DFT results

At the r²SCAN+rVV10 level, a vacant O site near the interface of SiO2 on both polar faces of Al0.25Ga0.75N (1.1 Å into the amorphous SiO2 from interface 2, the N face, (000-1), of Al0.25Ga0.75N against SiO2, total charge 0, reaction: Si-Si + H2O → Si-OH + H-Si) (remark: one path at one site in one model; the bonds that change differ from those named; an end point may not be fully relaxed; the reactants have a lower arrangement; not checked against measurements) shows an energy of the initial state relative to the neutral site alone and H2O in the gas of -0.58 eV. According to HISS, an O vacancy near the interface of SiO2 on polar 4H-SiC surfaces (2.6 Å into the amorphous SiO2 from interface 2, the C face, (000-1), of 4H-SiC against SiO2, total charge 0, reaction: Si-Si + H2O → Si-OH + H-Si) (remark: one path at one site in one model; an end point may not be fully relaxed; the reactants have a lower arrangement; not checked against measurements) has an energy of the initial state relative to the neutral site alone and H2O in the gas of 0.08 eV. According to r²SCAN+rVV10, a regular Si-O bond near the Si4O5N2/Si(001) interface (1.4 Å into the amorphous Si4O5N2 from interface 1, total charge 0, reaction: among the atoms of Si-O + H2O, a step that breaks O-H and forms Si-O and O-H) (remark: one path at one site in one model; not checked against measurements) has an energy of the initial state relative to the neutral site alone and H2O in the gas of -0.56 eV and an energy of the final state relative to the neutral site alone and H2O in the gas of 0.34 eV.